DFT results

r2SCAN+rVV10 predicts that the band of the symmetric C-H stretch of CH3 bonded to Si (2 modes per cell) at the reacting site before the step O-H* + SiMe3(NMe2) → O-SiMe3* + HNMe2 on α-cristobalite SiO$_{2}$(101) with 2.4 trimethylsilyl-capped oxygen atoms and 2.4 OH groups per nm² (1.6 nm² per periodic cell) (remark: not checked against measurements; one of several forms of this termination) has an integrated IR absorption intensity per cell, polarised along the surface normal of 1.2 km/mol. RPBE on r2SCAN geometries gives one impact of a neutral 25 eV Ar atom on hydroxylated monoclinic HfO2(-111), with 2.3 terminal OH and 2.3 bridging OH per nm², after adding 3.1 HF per nm² (normal incidence, aim point 0.1 Å from the highest-lying Hf, line–atom distances 0.69 Å (F, 0.3 Å above top) and 0.10 Å (Hf, 1.6 Å below top), 0 K slab, at the peak of the force on the projectile) (remark: not checked against measurements; one trajectory, not a mean) a system potential energy measured from that of the unperturbed target and the free projectile of 7.93 eV. DD-r2SCAN predicts that the (S$_\text{Si}$ + Ni$_\text{i}$) complex in Si (charge-state-specific ground-state geometry) has an Ω$_{rel}$ for q = +2 with E$_{F}$ at the valence-band maximum of 6.8 Å^3, a relaxation volume ΔV$_{rel}$ of the +2 charge state, Fermi energy at the conduction band edge of 1.3 Å^3, a biaxial strain coefficient of the defect formation energy ((001) plane, tensile positive), lowest value over all orientations, charge state +2, Fermi energy at the valence-band edge of -66 meV/%, an upper bound over defect orientations of the formation energy change per unit tensile biaxial strain in the (001) plane, charge +2, Fermi level at VBM of -32 meV/%, a rate of change of the formation energy with uniaxial-stress tensile strain along [110], q = +2, Fermi energy at the valence band edge, lowest value over orientations of -57 meV/% and a max. dE_f/dε over orientations (uniaxial stress ∥ [110], tensile ε > 0, q = +2, E$_{F}$ = E$_{VBM}$) of -5 meV/%. r2SCAN+rVV10 predicts that a rearranged form of bare β-Si3N4(0001), after adsorbing 9.3 HF per nm² (1.50 nm² cell) (remark: a rebuilt layer, which a real surface needn't reach; from a provisional projection) has an ICOHP before modification, averaged over the intact back bonds between Si and lifted surface N bound to 3 added H of -8.60 eV and a mean post-modification ICOHP of the unbroken back bonds to silicon for a lifted surface nitrogen atom bonded to 3 of the added hydrogen atoms of -4.17 eV. PBEsol on HSE06 geometries gives the (B$_\text{Si}$ + B$_\text{Si}$) complex in 3C-SiC (space group F$\bar{4}$3m) (polytype 3C, defect charge -1, total spin 1/2, point group close to Cs) a total boron spin population of 0.06 electrons, a total carbon spin population of 0.85 electrons and a total silicon spin population of 0.09 electrons. r2SCAN+rVV10 on rescaled r2SCAN geometries predicts that the point defect Cl$_\text{i}$ in cubic Mo$_{3}$Si (space group Pm$\bar{3}$n) (ground-state site, Cl source gas: Cl$_{2}$) (remark: not checked against measurements) has a solution energy without ZPE correction of 7.51 eV and a solution energy with zero-point vibrational energy (ZPVE) evaluated at the r2SCAN level of 7.57 eV. rev-vdW-DF2 predicts that an ordered monolayer of the alcohol C18H38O (R-OH → RO* + H*, R = octadecyl, H* on a surface anion) on bare AlN(10-10) (2.59 molecules per nm², 2 per cell) (remark: not checked against measurements) has an energy change per molecule on reaction of the gas with the uncoated surface (negative if energy is released) of -4.56 eV and an area-normalized reaction energy with respect to the uncoated substrate and the vapor (negative values favorable) of -11.8 eV/nm². PBEsol predicts that lanthanum-doped HfO$_{2}$ in the polar Pca2_1 phase, La on 6.25% of cation sites with compensating V_O on 1.56% of O sites (biaxially strained (0%) (001) film, one Hf$_{30}$La$_{2}$O$_{63}$ special quasi-random supercell, monodomain state, direction 1 the long axis and direction 3 the polar axis, with P measured from fluorite) (remark: not checked against measurements) has a C44 of 86 GPa, a C55 of 79 GPa and a C66 of 113 GPa.